First-principles data

When wurtzite AlN (stress-free, uniform polarization reversal through the layered hexagonal structure) is calculated with DFT (LDA) (remark: the same calculation in r2SCAN+rVV10 missed its lab check; real films switch at far lower fields), the intrinsic coercive field from max. dE/dP along the path, forward switching is 28.4 MV/cm and the intrinsic coercive field from the maximum slope of the switching path, backward is 28.4 MV/cm. We ran r2SCAN+rVV10 on the band of the Si-Si stretch of Si bonded to two Cl and two Si (mixed with the symmetric Si-Cl stretch of Cl bonded to Si; the higher in wavenumber of 2 such; one mode per cell) at the reacting site after the step SiCl2(g) → SiCl2* (at the two atoms of one dimer (bare Si and bare Si)) on pristine Si(001)(2×1) (cell area 2.4 nm²) (remark: not checked against measurements; this method's intensities are noisy on Si and Ge, and weak ones by twofold or more; the product may have lower forms) and found that its out-of-plane IR intensity per cell is 69 km/mol. We ran RPBE//rev-vdW-DF2 on CH$_{2}$CH$_{2}$I* → CH$_{2}$ICH* + H* on Mo(110) (remark: a reactant or product has no intact minimum) and found that its energy barrier for the surface reaction from the adsorbed initial state is 0.56 eV. When a germanium–carbon defect pair (Ge$_{Si}$–C$_{O}$) in quartz (silicon(IV) oxide) (P3$_{2}$21) (charge 0, spin 1, about C1 symmetry, nucleus: O with 2 Si at 1.61 to 1.62 Å, 2.75 Å from the atom with the most spin) is calculated with DFT-HSE06, the net p-electron spin within the atom's projector augmented-wave sphere is 0.022 electrons. When Re_Hf in free-standing monolayer 1T-HfS$_{2}$ is calculated with r2SCAN+rVV10 with spin–orbit coupling (remark: such values missed their lab check), the charge-state transition level (+1/+2) referenced to the VBM is -0.54 eV, the charge-state transition level (+1/+2) under the CBM is 2.10 eV, the (+2/+1) charge transition level relative to the vacuum level is -7.18 eV, the charge-state transition level (0/+1) referenced to the VBM is -0.11 eV, the charge-state transition level (0/+1) under the CBM is 1.68 eV and the (+1/0) charge transition level relative to the vacuum level is -6.75 eV. When the reaction IrO(MeCp)* → IrO* + (MeCp)* on Ir(211) is calculated with harmonic transition-state theory on RPBE//rev-vdW-DF2, the log10 k$_{f}$(200 °C) in s⁻¹ is 8.3, the log10 k$_{f}$(300 °C) in s⁻¹ is 9.1, the log10 k$_{f}$(400 °C) in s⁻¹ is 9.7 and the log10 of the backward rate constant in site⁻¹ s⁻¹ at 300 °C and unit coverages is -2.0. We ran ωB97M-V/SMD//B3LYP-D4 on the aqueous cleavage of the Si-O bond of Si(OH)3-OC2H5 (a cluster model of deposited SiO2) by HF2⁻ (3 added explicit waters, c(etchant) = 1 mol/L, along the associative path) (remark: this method missed its lab check) and found that its Gibbs free energy of association of the separated reactants into the reactant complex at 25 °C is 9.7 kJ mol⁻¹, its ΔG at 25 °C from the separated reactants to the first transition state (Si–F bond formation with hydrogen transfer) is 44.5 kJ mol⁻¹, its ΔG of the first intermediate (adduct) vs. separated reactants at 25 °C is 31.8 kJ mol⁻¹, its TS2 free energy vs. free reactants (2 H transfers, 25 °C) is 46.9 kJ mol⁻¹, its G(INT2, adduct) − G(separated reactants) at 25 °C is 26.0 kJ mol⁻¹ and its relative Gibbs energy of the post-reaction complex (25 °C, separated reactants as zero) is -2.8 kJ mol⁻¹. We ran r2SCAN+rVV10//rev-vdW-DF2 on CH$_{2}$NH* → CH$_{2}$* + NH* on W(110) (remark: not checked against measurements) and found that its energy change of the surface reaction, each species adsorbed on its own is -1.27 eV. When a surface Ti atom (bonded to 8 Si, and to 2 C of the adsorbate; level with the adsorbate-free surface's top heavy atom) beside intact adsorbed thiophene on bare C54-TiSi2(001) (coverage 0.64 per nm²) is calculated with r2SCAN ΔSCF on r2SCAN+rVV10 geometries (remark: its lab check passed, but had no case like this; the thin slab distorts; the surface is metastable, as it has a lower form), the XPS chemical shift of Ti 2p3/2 from the substrate component is 0.44 eV, the initial-state Ti 2p3/2 chemical shift referenced to the substrate signal is 0.78 eV and the Ti 2p3/2 final-state shift vs. the substrate line is -0.34 eV. When a single Cu adatom on Nb(110) is calculated with RPBE (remark: the same calculation in r2SCAN+rVV10 missed its lab check on barriers), the activation energy for adatom hopping along the easiest direction is 0.234 eV. When one extra H2O molecule (intact or dissociated into two OH groups) in low-density a-InGaZnO$_{4}$ (4.75 g/cm³) (at a site beside a void where it rests at charge 0 as two hydroxyls, with O bonded to Ga at 1.84 Å, In at 2.45 Å, and O bonded to Zn at 1.92 Å, In at 2.25 Å) is calculated with HISS (remark: a learned potential made the glass; not checked against measurements, and a related check on crystals missed; one site in one model), the E(2 OH) − E(intact molecule) is -0.43 eV. When Hf(NH)Cl$_{3}$* → HfNCl$_{3}$* + H* on Hf/N-terminated HfN(100) is calculated with harmonic transition-state theory on optB88-vdW//rev-vdW-DF2 (remark: the same calculation in rev-vdW-DF2 missed its lab check on barriers; the program warned about an electronic state), the log10 k$_{f}$(200 °C) in s⁻¹ is -4.9, the log10 k$_{f}$(300 °C) in s⁻¹ is -1.9, the log10 k$_{f}$(400 °C) in s⁻¹ is 0.3 and the log10 of the backward rate constant in site⁻¹ s⁻¹ at 300 °C and unit coverages is -0.6. We ran r2SCAN+rVV10 on a free-standing (100) film of 2 cation layers cut from rutile (P42/mnm) SnO2 (bare) (remark: not checked against measurements) and found that its in-plane surface stress τ in the direction of the 3.20 Å cell vector (positive in tension) is 4.86 N/m, its τ$_{⊥}$ (surface stress normal to the 3.20 Å cell edge, tension positive) is -0.33 N/m and its magnitude of the surface shear stress along the 3.20 Å cell edge is 0.00 N/m. We ran LAK on r2SCAN geometries on an O atom (bonded to 2 Ga and 1 Zn; 2.91 Å from the defect) at interstitial H (charge +1; as a hydroxyl; nearest metals Zn at 2.3 Å, Zn at 2.5 Å, In at 2.7 Å, Ga at 2.9 Å and Ga at 3.0 Å) in amorphous In-Ga-Zn-O (In:Ga:Zn = 2:2:1) (remark: such values missed their lab check; a learned potential made the glass; includes a lasting rearrangement of the glass) and found that its ¹⁷O quadrupolar coupling constant C_Q is 5.42 MHz. When the gas-phase reaction CoCp(CO) + B(OH)(OSiH3)2 → CoH(OB(OSiH3)2)Cp(CO) (second reactant: a molecular model of boron's hydroxyl; surface modeled: silica) is calculated with ωB97X-D3(BJ), the Hirshfeld charge of the cobalt atom in the product is 0.14 e. We ran DD-RSH-CAM on a substitutional tantalum impurity at the zirconium site (Ta$_{Zr}$) in polar orthorhombic zirconium(IV) oxide (remark: spin-orbit coupling matters here, and is left out; less sure for a partly filled d or f shell; this method missed its lab check) and found that its charge-state transition level (0/+1) referenced to the VBM is 5.29 eV, its charge-state transition level (0/+1) under the CBM is 1.18 eV, its charge-state transition level (-1/0) referenced to the VBM is 5.58 eV and its charge-state transition level (-1/0) under the CBM is 0.89 eV. We ran DFT-PBEsol on an isolated palladium adatom at an A step on Pd(111) (remark: the same calculation in r2SCAN+rVV10 missed its lab check on metal adatoms) and found that its adsorption energy of the adatom attached to the step from the lower terrace, free-atom reference (negative = bound) is -4.085 eV. We ran r2SCAN ΔSCF on an O atom (neighbours Ga at 1.83 Å (which has 4 O), Zn at 2.05 Å (4 O), In at 2.10 Å (6 O), Ga at 2.25 Å (5 O)) in amorphous In-Ga-Zn-O (In:Ga:Zn = 2:1:1) (defect-free, melt-quenched sample 6) (remark: not checked against measurements; a learned potential made the glass) and found that its O 1s binding energy relative to the average for oxygen in the defect-free film is 0.00 eV. When interstitial H in a stack of orthorhombic Hf0.5Zr0.5O2 between W(001) electrodes with 6.0 more O per nm² (site: outer electrode plane at interface 1, sheet concentration: 7.5×10¹³/cm²) is calculated with DFT-r2SCAN (remark: one site in one model), the minimum bond length at the H atom (H–W bond) is 1.86 Å and the net Bader charge of the H atom is -0.47 e. We ran binary-encounter-Bethe (BEB) theory on Hartree-Fock orbitals with an ωB97M-V threshold on gaseous SiH2(OEt) (name: ethoxodihydridosilicon) (remark: not checked against measurements) and found that its Maxwellian electron-impact ionization rate coefficient at T$_{e}$ = 2 eV is 3.9e-16 m³/s, its Maxwellian electron-impact ionization rate coefficient at T$_{e}$ = 3 eV is 2.5e-15 m³/s, its Maxwellian electron-impact ionization rate coefficient at T$_{e}$ = 5 eV is 1.4e-14 m³/s and its Maxwellian electron-impact ionization rate coefficient at T$_{e}$ = 10 eV is 7.2e-14 m³/s. We ran PBE0-D3(BJ)//ωB97X-D3(BJ) on the gas-phase dissociation SiH3(CH2Ph) → SiH2(CH2Ph) + H (remark: not checked against measurements) and found that its energy required to break the bond at T = 0 K is 3.70 eV. When an M-phase (P21/c) Hf$_{0.5}$Zr$_{0.5}$O$_{2}$ (111) film with 5 layers of metal ions and vacuum on both sides (layered Hf/Zr ordering, 1 adsorbed NH$_{3}$ per face, 49 Å² surface cell) is calculated with PBEsol on r2SCAN+rVV10 geometries (remark: not checked against measurements), the surface formation energy (mean of both faces, relative to the crystal and free NH3 at 0 K) is 0.86 J/m2, the relative energy (references: bulk monoclinic P21/c and free NH$_{3}$, 0 K) is 263.1 meV per cation and the E$_{ads}$ per NH$_{3}$ on the clean slab (negative if exothermic) is -1.465 eV. We ran PBEsol on HSE06 geometries on a substitutional zirconium impurity at the aluminum site (Zr$_{Al}$) in α-aluminum(III) oxide (R-3c) (charge 0, spin 1/2, about C1 symmetry, nucleus: Al with 6 O at 1.84 to 2.01 Å, 3.5 Å from the atom with the most spin) and found that its quadrupole coupling constant C$_{Q}$(²⁷Al) is -5.84 MHz and its ∫(ρ↑ − ρ↓) dV over the atom's Voronoi cell is 0.006 electrons. When the band of the N-H stretch of hydrogen-bonded NH2 bonded to two Si (the lower in wavenumber of 2 such; one mode per cell) at the reacting site after the step N-H* + MoCl5 → N-MoCl4* + HCl on β-Si$_{3}$N$_{4}$(0001) surface terminated with 6.0 NH$_{2}$ and 6.0 NH per nm² (cell area 1.5 nm²) is calculated with DFT-PBEsol (remark: the product may have lower forms), the average length of the bonds undergoing the stretching vibration is 1.082 Å.